DFT results

According to MACE-MPA-0 (machine-learned potential), Ba10InGa in I4/mmm has an E_f of -0.12 eV/atom.

At the SevenNet-l3i5 (machine-learned potential) level, CoPt2Ni in P2/m (+2.4% biaxial strain in the (001) plane, other dimensions held) shows a lowest zone-center optical phonon frequency (negative if imaginary) of 31.92 cm⁻¹.

According to SevenNet-l3i5+D3(BJ) (machine-learned potential), Mg2Hg2Se3Te in P3m1 (-1% biaxial strain in the (0001) plane) (remark: without LO-TO splitting) has a highest phonon wavenumber at q = 0 (without LO–TO splitting) of 298 cm⁻¹.

At the r2SCAN meta-GGA level, K2HfF4Br2 in C2/m shows an E_f of -3.11 eV/atom.

At the DFT (PBEsol) level, Na2AgAsO4 in I-4 shows a volume per atom of 14.0 Å3/atom.

At the r2SCAN meta-GGA level, Li2CdF6 in Fm-3m (remark: doubtful: a missing or small moment may come from starting with too little spin, or none) shows a near-Fermi-level density of states (DOS, window half-width ≈ 0.2 eV) of 0.711 states/eV per atom.

According to r²SCAN+SOC, Sr3SbBr3 in Pm-3m has an E_f of -2.12 eV/atom.

According to r2SCAN meta-GGA, NaMgP in P4/nmm has a D_calc of 2.049 g/cm^3, an average nearest-neighbor distance of 2.690 Å, an a of 4.293 Å, a c-axis lattice parameter of 6.883 Å and an average nearest-neighbor distance at the 13-coordinate Na site of 3.325 Å.

At the r²SCAN+rVV10 level, Hf2CrN3 in Immm (-0.75% biaxial strain in the (001) plane) shows a magnetic moment per atom of 0.43 μ_B/atom.

According to HSE06 hybrid DFT, La2Pd2SiAs in P-6m2 (remark: doubtful: it includes the strain energy of another functional's geometry) has an E_f of -1.28 eV/atom.

At the OFR2 level, BaPt5 in P6/mmm shows an E_f of -0.53 eV/atom.

At the DFT (PBEsol) level, Zr2CuP in Amm2 shows a ν_VRH of 0.259, a polycrystalline longitudinal elastic wave velocity v_l of 6.350 km s⁻¹, a transverse acoustic velocity v_T in polycrystalline form of 3.622 km s⁻¹ and a Debye temperature from elastic wave velocities of 469.4 K.

According to vdW-DF-cx, zinc cyanamide in R-3m (remark: without LO-TO splitting) has a highest phonon wavenumber at q = 0 (without LO–TO splitting) of 2043 cm⁻¹.

At the r2SCAN meta-GGA level, B2PAs in P-4m2 (+1.5% biaxial strain in the (100) plane, other dimensions held) shows a strain energy of 7.200 meV per atom and an average in-plane stress (σ_xx + σ_yy)/2 (tensile > 0) of 5.895 GPa.

At the HSE06 hybrid DFT level, ScTiIr2 in Cmmm (on the lattice of ScHfIr2) shows a near-Fermi-level density of states (DOS, window half-width ≈ 0.2 eV) of 0.399 states/eV per atom and an average band velocity magnitude at E_F of 5.341 10⁵ m/s.

According to DFT (PBEsol), MnRuPdAl in F-43m (on the lattice of MnRuNiAl) has a magnetic moment per atom of 0.99 μ_B/atom.

At the PET-OMat-S (machine-learned potential) level, Al3GaSb4 in P-43m shows a Tr(κ_L)/3 at room temperature of 28.87 W/mK and an average κ_L at room temperature (isotopically pure) of 29.32 W/mK.

At the vdW-DF3-opt1 level, SrCd2PbTeSe3 in Pm shows a volume per atom of 31.2 Å3/atom.

At the DFT (PBEsol) level, MgHgZn2O4 in P3m1 shows an elastic constant C44 of 12.46 GPa, a ν_VRH of 0.414, a polycrystalline longitudinal elastic wave velocity v_l of 4.721 km s⁻¹, a transverse acoustic velocity v_T in polycrystalline form of 1.805 km s⁻¹ and a Debye temperature from elastic wave velocities of 259.4 K.

According to QSGW, zinc-blende BeS in F-43m has a calculated energy gap of 5.00 eV. Experimentally, BeS (F-43m) has a band gap of 5.5 eV.

At the DFT (PBEsol) level, Ga2AlBSb4 in P3m1 (-1% biaxial strain in the (0001) plane) shows a volume per atom of 25.5 Å3/atom.

According to AM05, SrCuPb in I41md (on the lattice of SrCuGe) has a near-Fermi-level density of states (DOS, window half-width ≈ 0.2 eV) of 0.451 states/eV per atom.

At the DFT (PBEsol) level, Li2TaNbO6 in Amm2 (+0.5% biaxial strain in the (001) plane) shows a strain energy of 0.304 meV per atom and an average in-plane stress (σ_xx + σ_yy)/2 (tensile > 0) of 0.691 GPa.

According to PET-OMat-S (machine-learned potential), Sn2PbTe3 in P6322 (remark: doubtful: the cell and its end members may not have kept one structure) has a ΔE_mix vs. P63/mmc PbTe and P63/mmc SnTe of 3.420 meV per atom.

According to MACE-MPA-0 (machine-learned potential), TiRhNiAl in F-43m has a volume per atom of 13.7 Å3/atom.

According to MS-B86bl, NbCoCu4 in F-43m has an E_f of 0.10 eV/atom.

At the HSE06 hybrid DFT level, Sr2CuPdCl8 in Fmmm (remark: not the ground state) shows a volume per atom of 25.6 Å3/atom.

According to HSE06 hybrid DFT, TiTa4 in R-3m (-2.4% biaxial strain in the (0001) plane) has a near-Fermi-level density of states (DOS, window half-width ≈ 0.2 eV) of 1.116 states/eV per atom, a strain energy of 23.91 meV per atom and an average in-plane stress (σ_xx + σ_yy)/2 (tensile > 0) of -8.833 GPa.

According to DFT-LDA, BaSbAs in P21/m (remark: doubtful: it includes the strain energy of another functional's geometry) has an E_f of -0.81 eV/atom.

At the HSE06 hybrid DFT level, In2CuO4 in P4/ncc (remark: not the ground state) shows a calculated energy gap of 1.57 eV.

At the HSE06 hybrid DFT level, NbCo2Zn in Fm-3m (+2.4% biaxial strain in the (001) plane) (remark: doubtful; without LO-TO splitting) shows a highest phonon wavenumber at q = 0 (without LO–TO splitting) of 229 cm⁻¹.

According to MACE-MPA-0 (machine-learned potential), Y2BC3 in Imm2 (remark: doubtful: the cell and its end members may not have kept one structure) has a ΔE_mix vs. P6/mmm YB2 and P6/mmm YC2 of 179.7 meV per atom.